{"formula": "PtGaSi", "sg": "P4/nmm, tetragonal", "case": "neutral Si antisite on the Ga site, 24-atom cell", "xc": "r²SCAN", "mean outward shift of the defect site's first shell of neighbours [Å]": -0.013, "largest shift of a host atom [Å]": 0.058}
{"formula": "TaPtSi", "sg": "P21/m", "xc": "optB86b-vdW", "density of states within about 0.4 eV of the Fermi level [states/eV per atom]": 0.325}